Calculated properties

At the r²SCAN level, Yb₃B₅O₁₂ (Pmna) shows a mean net atomic charge of Yb from Bader analysis of 2.20 e, a mean net atomic charge of B from Bader analysis of 2.43 e and a mean net atomic charge of O from Bader analysis of -1.56 e.